underdense amorphous InGaZnO4 of density 5.53 g/cm³, In atom (bonded to 5 O; 3.84 Å from the defect) at an O vacancy (charge +2; the missing O was bonded to 3 In; nearest metals In at 2.3 Å, In at 2.4 Å, In at 3.0 Å, Ga at 3.5 Å and In at 3.6 Å) by HSE06 on r2SCAN geometries (remark: such values missed their lab check, which had only other elements; a learned potential made the glass; includes a lasting rearrangement of the glass) → C_Q (e²qQ/h) of ¹¹⁵In 183 MHz